Computed values

According to r2SCAN+SOC, Lu_Ti in Cu3Au-type TiPt3 (on 1 of 8 sublattice sites) (remark: doubtful) has a density of states within about 0.4 eV of the Fermi level of 0.444 states/eV per atom.
According to HISS+SOC, the CsZnAs (11-20) surface in P-6m2 (film thickness 6.3 Å) has a computed smallest direct gap of 1.889 eV.
According to HSE06, Mg6SeS2Te3 in P31m has a computed band gap of 2.5 eV.
At the r2SCAN level, Sc4AgCu in P4/mmm shows a lattice constant a of 3.320 Å, a lattice constant c of 11.25 Å, a density of 4.706 g/cm³, a mean distance to the nearest neighbour of 2.886 Å and a shortest distance between two atoms of 2.822 Å.
According to HSE06, V_N⁰ (site 1 of 4) in Al3N2As in P3m1 (periodic cell with 48 atoms) has a density of states within about 0.4 eV of the Fermi level of 0.104 states/eV per atom.
According to r2SCAN, a neutral Ge vacancy in Mg2Rh3Ge2 in R-3m (28-atom cell) has a mean outward shift of the defect site's first shell of neighbours of -0.027 Å and a largest shift of a host atom of 0.164 Å.
At the PET-OMat-S (machine-learned potential) level, V_Cr⁰ (site 2 of 2) in Mo5Cr3N8 in Pmm2 (supercell size: 32 atoms, reference: pure elements) shows a formation energy of 0.9 eV.
According to r2SCAN, a neutral O interstitial in PdAu3 in Pmm2 (32-atom cell, Au-rich) has a formation energy of 1.5 eV.